## ScGaN2 (R-3m)
PBEsol results
energy relative to the Fd-3m ordering: -6.141 meV/atom

## LiZn (P4/mmm)
PBE results
remark: doubtful: it includes the strain energy of another functional's geometry
energy relative to the Fd-3m ordering: 60.65 meV/atom